DFT results

Crystal, Space group, System, Method, Remark, net magnetic moment μ [μ_B/atom]
MnVBi2Br2, Pm, -, MS2, not the ground state, 1.2
Mn7Pt15Zn6, P-3m1, -, GGA-PBE, -, 1.0
NiO, -, 2D slab, WC, -, 0.5
Zn2VGe2, Imm2, -, RPBE, -, 0.5
rock-salt VO, Fm-3m, -1.5% biaxial strain in the (110) plane, DFT-LDA, -, 0.0
TiCrN2, R-3m, -, DFT-LDA, -, 0.5
CrMn3Ge4, R3, -, GGA-PBEsol, -, 0.8
MgNi6O8, P-1, -, PBE+U, -, 0.4
H3Cu2O3I, R-3m, -, rSCAN, -, 0.2
CaTaFe4, F-43m, -, r2SCAN meta-GGA, -, 1.1
MgCoTe2, P-4m2, -, GGA-PBE, not the ground state; doubtful, 0.4
Cs2CrVF10, Pmc21, -, r2SCAN meta-GGA, -, 0.0